First-principles data

* La₄Pd₁₂P (#107): DFT-r2SCAN interband ε2 (3 eV) 16, interband ε2 (5 eV) 10
* InSb (P42/mnm): r²SCAN+rVV10 electron effective mass 0.02 m_e [observed: InSb (phase not stated): electron mass = 0.0145 m_e (80 K, cyclotron resonance)]
* CuZnCr₄Te₈ (#216): r²SCAN+rVV10 magnetic moment 0.82 μB/atom
* MoCrB (#62): DFT-r2SCAN plasma frequency 4.26 eV, rms Fermi velocity 3.46 ×10⁵ m/s, resistivity times mean free path 10.0 ×10⁻¹⁶ Ω m², lowest plasma frequency 3.93 eV, highest plasma frequency 4.83 eV, resistivity times mean free path along best axis 8.23 ×10⁻¹⁶ Ω m²
* ZnNiAu₂O₆ (#15): r²SCAN+U states at the Fermi level per eV per atom of its element (Zn 3d) 0.10, states at the Fermi level per eV per atom of its element (Ni 3d) 0.23, states at the Fermi level per eV per atom of its element (Au 5d) 0.35, states at the Fermi level per eV per atom of its element (O 2p) 0.48
* Fe₂O(BO₃) (#7): r²SCAN+U computed least direct gap 1.15 eV
* LiScZrS₄ (#74): r²SCAN+SOC valence split off energy 0.10 eV, valence spin splitting 0.00 meV, valence spin splitting coefficient α 0.00 eV Å, conduction spin splitting 0.00 meV, conduction spin splitting coefficient α 0.00 eV Å
* Zn₂MnF₆ (#146): r²SCAN+U bulk modulus 59 GPa